Calculated properties

r²SCAN run on YPt2Si (Pnma) finished: spin polarisation of the current, negative for the minority spin = 0.00 %, lowest plasma frequency of any direction = 2.29 eV, highest plasma frequency of any direction = 3.07 eV, resistivity times mean free path = 24.8 10⁻¹⁶ Ω m², resistivity times mean free path, along the best axis = 21.1 10⁻¹⁶ Ω m², resistivity times mean free path, along the worst axis = 36.4 10⁻¹⁶ Ω m²
r²SCAN run on Hf2AuAl3 (R-3m), (11-23) surface finished: work function = 4.16 eV
r²SCAN run on B2 IrAl finished: shear modulus = 131 GPa, Young's modulus = 334 GPa
r2SCAN, with independent particles run on Rb2TiV2O8 (P4bm), gap: own, wavelength: 2000, pitch: 900, height: 1000 finished: film's refractive index n at 2000 nm = 1.95, film's extinction coefficient k at 2000 nm = 0.00
a model fitted to full electron-phonon transport (PBEsol, on bands fitted to HSE06's) run on calcite-type ScBO3 finished: best power factor with electrons, as a mean over directions, by a model fitted to full matrix elements = 11 μW/(cm K²)
r2SCANh run on tetragonal Ge2 Hg1 Mg1 P4 (I-4) finished: electronic permittivity = 9.94, lowest optical vibration at Γ = 63 cm⁻¹, highest vibration at Γ, with the longitudinal shift = 410 cm⁻¹
r²SCAN run on monoclinic O9 Tl1 V3 (C2/c) finished: shear modulus = 15 GPa, Young's modulus = 37 GPa
strained cells' levels (r2SCAN, without spin-orbit coupling) run on Ga2SiTe (I-42d) finished: electrons' deformation potential = 2.3 eV
HSE06 run on tetragonal As1 Cu1 In2 Te2 (I-4m2) finished: computed band gap = 0.60 eV
AMSET without the carriers' screening of phonons (r2SCAN's bands fitted to HSE06's, with spin-orbit coupling) run on Bi2OS2 (P4/nmm) finished: share of polar phonons in the pure crystal's scattering of electrons at 600 K = 93 %, ratio of the best axis's peak power factor with electrons at 600 K by AMSET to the worst axis's at that doping = 1000, peak power factor with electrons at 600 K by AMSET along the best axis = 25.8 μW/(cm K²), conductivity with 10¹⁹ electrons per cm³ at 600 K by AMSET = 91 S/cm, mobility with 10¹⁹ electrons per cm³ at 600 K by AMSET = 57 cm²/(V s)
r2SCAN+rVV10 run on Lu2AgHg (Fm-3m) finished: volume = 22.5 Å³/atom
r²SCAN run on TlAs (C2/m), (40-1) surface finished: work function = 3.27 eV
PBE0 run on monoclinic Lu2 O7 Zr2 (C2/m) finished: computed least direct gap = 6.71 eV, density = 6.14 g/cm³, energy above competing phases = 104 meV/atom
r²SCAN run on Sc2BiTe (R-3m), (10-17) surface finished: work function = 3.76 eV
r²SCAN run on monoclinic Al2 Cu2 S3 Te1 (C2), (001) face finished: surface energy = 0.45 J/m2
r²SCAN run on tetragonal Al1 Mn2 (I4/mmm) finished: net moment = 0.00 μB/atom